Computed values

PBEsol gives tetragonal BaO2 (I4/mmm) (+3% uniaxial strain along [110]) a CBM effective mass of 0.55 m0. PET-MAD-S 1.6 (machine-learned potential) gives Ta₄WZr₂C₇ (No. 8) a bulk elastic modulus of 255 GPa. PBEsol predicts that MgCdGaAl₃O₈ (No. 160) has a calculated minimum direct band gap of 3.115 eV. PET-MAD-S 1.6 (machine-learned potential) gives a 2D sheet of Al₂TeSe a softest optical mode frequency at q = 0 (negative if unstable) of 56.23 cm-1.